First-principles data

formula; symmetry; case; theory; remark; result
BaC2O6Zn; R-3; conduction-band electrons; HSE06+SOC; -; "thermopower at 300 K for a doping level of 1e+18 cm⁻³ -466 uV/K; thermopower at 300 K for a doping level of 1e+19 cm⁻³ -271 uV/K; thermopower at 300 K for a doping level of 1e+20 cm⁻³ -104 uV/K; thermopower at 300 K for a doping level of 1e+21 cm⁻³ -27 uV/K"
KO2Y; R-3m; valence-band holes; HSE06+SOC; -; "thermopower at 300 K for a doping level of 1e+18 cm⁻³ 704 uV/K; thermopower at 300 K for a doping level of 1e+19 cm⁻³ 507 uV/K; thermopower at 300 K for a doping level of 1e+20 cm⁻³ 325 uV/K; thermopower at 300 K for a doping level of 1e+21 cm⁻³ 180 uV/K"
Ba5S6Sr; C2/m; conduction-band electrons; HSE06+SOC; -; "thermopower at 300 K for a doping level of 1e+18 cm⁻³ -501 uV/K; thermopower at 300 K for a doping level of 1e+19 cm⁻³ -305 uV/K; thermopower at 300 K for a doping level of 1e+20 cm⁻³ -129 uV/K; thermopower at 300 K for a doping level of 1e+21 cm⁻³ -29 uV/K"
InO3Y; R-3c; conduction-band electrons; r2SCAN+SOC; -; "thermopower at 300 K for a doping level of 1e+18 cm⁻³ -389 uV/K; thermopower at 300 K for a doping level of 1e+19 cm⁻³ -200 uV/K; thermopower at 300 K for a doping level of 1e+20 cm⁻³ -62 uV/K"
elpasolite Cs2KScCl6; Fm-3m; holes; HSE06+SOC; -; "thermopower at 300 K for a doping level of 1e+18 cm⁻³ 743 uV/K; thermopower at 300 K for a doping level of 1e+19 cm⁻³ 545 uV/K; thermopower at 300 K for a doping level of 1e+20 cm⁻³ 347 uV/K; thermopower at 300 K for a doping level of 1e+21 cm⁻³ 153 uV/K"
ordered Mg0.2Hg0.4Cd0.4Te; I-4m2; conduction-band electrons; r2SCAN+SOC; The undoped crystal's own electrons and holes change the coefficient by 10 μV/K or more up to 10¹⁸ per cm³ at 900 K, and the second set's often at heavier doping and lower temperature too. Those values hang on the gap, and on giving electrons and holes the same relaxation time. r2SCAN usually makes a gap too narrow. HSE06 gives these bands a gap of 0.77 eV; "thermopower at 300 K for a doping level of 1e+18 cm⁻³ -165 uV/K; thermopower at 300 K for a doping level of 1e+19 cm⁻³ -55 uV/K"
ordered Sr3Sb0.5P1.5; P2_1/m; valence-band holes; r2SCAN+SOC; The undoped crystal's own electrons and holes change the coefficient by 10 μV/K or more up to 10¹⁸ per cm³ at 900 K, and the second set's often at heavier doping and lower temperature too. Those values hang on the gap, and on giving electrons and holes the same relaxation time. r2SCAN usually makes a gap too narrow. HSE06 gives these bands a gap of 1.28 eV; "thermopower at 300 K for a doping level of 1e+18 cm⁻³ 572 uV/K; thermopower at 300 K for a doping level of 1e+19 cm⁻³ 374 uV/K; thermopower at 300 K for a doping level of 1e+20 cm⁻³ 180 uV/K; thermopower at 300 K for a doping level of 1e+21 cm⁻³ 5 uV/K"
O8RhSr4Ta; Cmmm; conduction-band electrons; r2SCAN+SOC; -; "thermopower at 300 K for a doping level of 1e+18 cm⁻³ -511 uV/K; thermopower at 300 K for a doping level of 1e+19 cm⁻³ -313 uV/K; thermopower at 300 K for a doping level of 1e+20 cm⁻³ -119 uV/K; thermopower at 300 K for a doping level of 1e+21 cm⁻³ -28 uV/K"
Ba2Lu2O5; Ima2; conduction-band electrons; HSE06+SOC; -; "thermopower at 300 K for a doping level of 1e+18 cm⁻³ -408 uV/K; thermopower at 300 K for a doping level of 1e+19 cm⁻³ -217 uV/K; thermopower at 300 K for a doping level of 1e+20 cm⁻³ -72 uV/K"
ordered WSe0.5S1.5; P-6m2; valence-band holes; r2SCAN+SOC; The undoped crystal's own electrons and holes change the coefficient by 10 μV/K or more up to 10¹⁸ per cm³ at 900 K, and the second set's often at heavier doping and lower temperature too. Those values hang on the gap, and on giving electrons and holes the same relaxation time. r2SCAN usually makes a gap too narrow. HSE06 gives these bands a gap of 1.14 eV; "thermopower at 300 K for a doping level of 1e+18 cm⁻³ 422 uV/K; thermopower at 300 K for a doping level of 1e+19 cm⁻³ 225 uV/K; thermopower at 300 K for a doping level of 1e+20 cm⁻³ 74 uV/K; thermopower at 300 K for a doping level of 1e+21 cm⁻³ 26 uV/K"
B2BaGa2O7; Cmcm; conduction-band electrons; r2SCAN+SOC; -; "thermopower at 300 K for a doping level of 1e+18 cm⁻³ -388 uV/K; thermopower at 300 K for a doping level of 1e+19 cm⁻³ -199 uV/K; thermopower at 300 K for a doping level of 1e+20 cm⁻³ -61 uV/K"
CaO3Zr; Cmcm; valence-band holes; r2SCAN+SOC; -; "thermopower at 300 K for a doping level of 1e+18 cm⁻³ 697 uV/K; thermopower at 300 K for a doping level of 1e+19 cm⁻³ 499 uV/K; thermopower at 300 K for a doping level of 1e+20 cm⁻³ 310 uV/K; thermopower at 300 K for a doping level of 1e+21 cm⁻³ 160 uV/K"